Simulation summary

| formula | system | method | remark | C 1s BE (vs. E_vac of the adsorbate-free surface, one-point calibration to experiment) [eV] |
|---|---|---|---|---|
| α-cristobalite SiO2(101) with 4.9 Q³ silanols/nm² | C atom (in a molecule with no bond to the surface; bonded to N and 3 C; one of 2 alike) of intact adsorbed Mo(NtBu)2(NMe2)2, adsorbate coverage of 0.61 per nm² | HSE06 ΔSCF on r²SCAN+rVV10 geometries | its lab check passed, but had no case like this | 291.64 |
| fluorinated monoclinic HfO2(-111), with 18.3 F per nm² | C atom (bonded to 2 H, C and S) of intact adsorbed BuSH, coverage 0.76 per nm² | r²SCAN ΔSCF on r²SCAN+rVV10 geometries | its lab check passed, but had no case like this; the surface is metastable, as it has a lower form; a bond of the surface opens | 291.26 |